Computed values

Task: estimate the r2SCAN+rVV10 result for IrIBr₆ [C2/m, #12].
Answer: average Bader charge of Ir 0.80 e, average Bader charge of I 0.33 e and average Bader charge of Br -0.19 e

Q: What does r2SCAN+U+rVV10 give for the rubidium manganese indium bromide Rb₂MnInBr₆ [Fm-3m, #225]?
A: The average Bader charge of Rb is 0.89 e, the average Bader charge of Mn is 1.32 e, the average Bader charge of In is 1.14 e and the average Bader charge of Br is -0.71 e.

Q: What does r2SCAN+U give for the cesium manganese vanadium oxide Cs₃Mn₃V₄O₁₆ [P-1, #2]?
A: The average Bader charge of Cs is 0.91 e, the average Bader charge of Mn is 1.87 e, the average Bader charge of V is 2.27 e and the average Bader charge of O is -1.09 e.

Task: estimate the r²SCAN result for intermetallic BaIn₄Sn₂ [P4₂/mnm, #136].
Answer: average Bader charge of Ba 1.29 e, average Bader charge of In -0.01 e and average Bader charge of Sn -0.63 e